{"formula": "AgFe(SeO3)2", "sg": "Pna21", "case": "(100) surface, ending in O over O, Se, O and Ag, from the bulk band edges", "xc": "r2SCAN+U", "electron affinity [eV]": 6.90}
{"formula": "(0 0 1)-oriented SnRuS surface", "sg": "P2_1/c, #14", "case": "Sn-terminated, with S beneath", "xc": "r2SCAN", "surface energy [J/m2]": 0.98}
{"formula": "brownmillerite Sr2In2O5", "sg": "Ima2, #46", "case": "vacant Sr site (VSr)", "xc": "r2SCAN with HSE06 band edges", "remark": "further charges may be stable", "transition level above valence band (-1/-2) [eV]": 0.59, "transition level below conduction band (-1/-2) [eV]": 1.72}
{"formula": "Y5Si0.75In2.25", "sg": "P6_3/mcm, #193", "case": "statistically disordered mixed crystal", "xc": "r2SCAN", "mixing energy [meV/atom]": 7.2, "interaction parameter [eV per shared site]": 0.102, "density [g/cm³]": 5.33, "volume above Vegard's law [%]": -0.1}
{"formula": "BaSbO(BO3)", "sg": "Pnma", "case": "F on O's site, site 4c at 0.41 0.25 0.58", "xc": "r2SCAN with HSE06 band edges", "zero phonon line (hole capture at charge -1) [eV]": 2.95, "relaxation energy (hole capture at charge -1) [eV]": 1.43, "mean phonon energy (hole capture at charge -1) [meV]": 43, "lower bound on the Huang Rhys factor (hole capture at charge -1)": 33.4, "classical barrier to nonradiative capture (hole capture at charge -1) [eV]": 0.41, "emission peak if radiative (hole capture at charge -1) [eV]": 1.52}
{"formula": "(TixAl1−x)2O3 (x = 0.25)", "sg": "P-1, #2", "case": "statistically disordered mixed crystal", "xc": "r2SCAN+U", "mean sizes of spin moments in atomic spheres (Ti) [μB]": 0.65}
{"formula": "gallium nitride", "case": "C on the Ga site (CGa), in the growth that favours it most", "xc": "r2SCAN with HSE06 band edges", "remark": "further charges may be stable", "formation energy with Fermi level in mid gap [eV]": 4.14}
{"formula": "uranium diarsenide", "sg": "P4/nmm, #129", "xc": "r2SCAN", "net magnetic moment [μB/atom]": 0.00}